r2SCAN+rVV10 gives a vacuum-separated HfO₂ (100) slab containing 6 cation planes and constructed from the non-centrosymmetric orthorhombic structure (space group Pca2_1) (polar axis: c, adsorbed HCl: 1 per face, cell area: 25 Å²) (remark: not checked against measurements; sensitive to the arrangement of H) a magnitude of the vacuum-level offset between the two faces of 0.00 eV and an ionization energy shift with respect to the bare film (referenced to the bulk band edge, average of both faces) of 0.45 eV.

r2SCAN+rVV10 predicts that an isolated slab with 6 metal-atom layers built from bulk non-polar Pbcn ZrO₂ in the (100) orientation (2 adsorbed H₂O per face per 29 Å² surface unit cell, indices based on a 5.0 × 5.6 × 5.2 Å unit cell) (remark: not checked against measurements; the Pbcn crystal isn't quite a minimum; sensitive to the arrangement of H) has a magnitude of the vacuum-level offset between the two faces of 0.00 eV and an ionization energy shift with respect to the bare film (referenced to the bulk band edge, average of both faces) of -1.95 eV.

LDA on r2SCAN+rVV10 geometries predicts that a free-standing (110) film of 4 cation layers cut from rutile (P42/mnm) TiO2 (2×1 cell, with 1 NH3 taken up on each face per 38 Å² cell) (remark: not checked against measurements; sensitive to the arrangement of H) has a magnitude of the vacuum-level offset between the two faces of 0.00 eV.

PBEsol on r2SCAN+rVV10 geometries gives a free-standing (001) film of 6 cation layers cut from monoclinic (P21/c) Hf0.5Zr0.5O2 (Hf and Zr in alternate planes, with 2 NH3 taken up on each face per 27 Å² cell) (remark: not checked against measurements; sensitive to the arrangement of H) a magnitude of the vacuum-level offset between the two faces of 0.16 eV.